DFT results

WGa in Cmcm | mBEEF | formation energy per atom 0.21 eV/atom
Sn₄C₅ in I4/m | r2SCAN meta-GGA | formation energy per atom 1.70 eV/atom
MgAs₂ in P2₁/m | HSE06 hybrid DFT | formation energy per atom -0.20 eV/atom
MgCdZn2Te4 in Amm2 | DFT-LDA | formation energy per atom -0.39 eV/atom
Y3LuCo4C4 in I-42m | MACE-MPA-0 (machine-learned potential) | formation energy per atom -0.36 eV/atom
InSb₂S in P1̄ | DFT (PBEsol) | formation energy per atom -0.19 eV/atom
Hf₂CoSn₃ in Cmmm | r2SCAN meta-GGA | formation energy per atom 0.00 eV/atom
Ti2AlAg in P4/mmm | N12 | formation energy per atom -0.14 eV/atom
KRbAgRhF₆ in F4̄3m | WC | formation energy per atom -2.07 eV/atom
Zn₃Si in Cmmm | DFT (PBEsol) | formation energy per atom 0.14 eV/atom
ZrSnSe₃Te in P3m1 | rVV10 | formation energy per atom -0.72 eV/atom
Au₄In₇Pd in P4̄3m | MS-PBEl | formation energy per atom -0.26 eV/atom